First-principles data

CdZn4O5 (R3m)
functional: TPSS
remark: doubtful: the gap is so narrow that the bands may be inverted
electron effective mass m*: 0.07 m0

NbPt6Sn (P4/mmm)
functional: PBEsol
calculated E_gap: 0.00 eV